DFT results

Zr2Ir (I4/mcm), (101) surface, 6.4 Å film by r2SCAN => DOS within ~0.2 eV of E_F 1.042 states/eV per atom
Ag1 As2 Na5 S8 (No. 6) by r2SCAN => median photon energy of the optical transitions 6.709 eV, mixing energy relative to Ag3AsS4 and Na3AsS4 in the Pmn21 structure 7.317 meV/atom
ordered ZnCl1.5Br0.5 (No. 25) by HSE06+D3(BJ) => computed maximum gap around the Fermi energy 4.404 eV, computed gap between the highest occupied and lowest unoccupied levels 4.404 eV
βII-lithium iron silicate, Cu at the Fe position, sublattice concentration 1/4 by r²SCAN0 => computed gap between the highest occupied and lowest unoccupied levels 1.625 eV, net spin magnetic moment per cell 13 μB, maximum local spin moment 4.137 μB
MgSc3Ir2 (P4/mmm), (110) surface, 4.4 Å film by PBEsol => electron work function 3.55 eV
Ag2 Ba1 Ge1 S4 (No. 23), (001)-oriented surface, 11.9 Å thick layer by HSE06 => average nearest-neighbor distance 2.427 Å, height difference between the highest and lowest nuclei in the film 10.79 Å, smallest interatomic separation 2.217 Å
Al3 Cu1 Ga4 La2 (No. 21), Fe at the Al position (5-fold site), sublattice concentration 1/9 by r2SCAN => DOS within ~0.4 eV of E_F 0.309 states/eV per atom, DOS spin polarization near E_F -11.32 %, net spin magnetic moment per cell 2.484 μB, maximum local spin moment 2.532 μB
Cu3 Mg1 Zn2 (No. 194), (10-10)-oriented surface, 10.8 Å thick layer by WC => DOS within ~0.2 eV of E_F 0.354 states/eV per atom
Al1 H1 O3 Sr2 (No. 107) by r2SCAN => lattice parameter along the a axis 3.754 Å, c-axis length 12.84 Å
Zr3TaSe8 (R-3m), sheet, 1 layer by r²SCAN+rVV10 => electron work function 5.09 eV
Hg1 S2 Sn1 (No. 2) by r2SCAN => lattice parameter along the a axis 3.836 Å, lattice constant b 5.342 Å, c-axis length 9.780 Å, crystallographic density D_x 6.580 g/cm^3, average nearest-neighbor distance 2.551 Å, smallest interatomic separation 2.439 Å
Se6 Ti2 Zr1, neutral Se vacancy (next to 1 Ti and 2 Zr) in a sheet, relative to the pure elements, supercell of 27 atoms by r²SCAN+D3(BJ) (remark: doubtful: it includes the strain energy of another functional's geometry) => ΔE_f 2.57 eV
ordered In0.5Ga0.5S0.75Se0.25 (No. 160), neutral S vacancy (site 2 of 3), relative to the pure elements, supercell of 32 atoms by HSE06+D3(BJ) (remark: doubtful: it includes the strain energy of another functional's geometry) => ΔE_f 2.81 eV
magnesium bismuthide (Mg3Bi2) (No. 167), (0001)-oriented surface, 17.2 Å thick layer by HSE06 => electron affinity χ 4.65 eV
Au2 Zr1, (100)-oriented film, t ≈ 7 Å, outermost Au atoms replaced with Cu by HSE06 (remark: doubtful) => electron work function 3.60 eV
N5 Nb1 Y4 (No. 79), (110)-oriented surface, 10.6 Å thick layer by r2SCAN => electron work function 2.22 eV